Calculated properties

According to DD-r2SCAN, interstitial N in monoclinic HfO2 [P21/c] (net spin 0 μB at charge +1 and 1 μB at charge 0, in a metastable form at charge +1) (remark: a lower electronic state was found; such values missed their lab check) has a vertical photoionization energy (electron release from charge 0) of 6.07 eV.